ordered YCdAl0.25Ga0.75 [Imm2]; BEEF-vdW (remark: doubtful: it includes the strain energy of another functional's geometry); excess enthalpy over a mechanical mixture of P63/mmc YCdAl and P63/mmc YCdGa: -0.471 meV per atom
ordered YCdAl0.75Ga0.25 [Imm2]; r2SCAN meta-GGA (remark: doubtful: the cell and its end members may not have kept one structure); excess enthalpy over a mechanical mixture of P63/mmc YCdAl and P63/mmc YCdGa: 0.405 meV per atom
ordered YCdAl0.5Ga0.5 [Amm2]; PET-OMat-S (machine-learned potential); excess enthalpy over a mechanical mixture of P63/mmc YCdAl and P63/mmc YCdGa: 0.170 meV per atom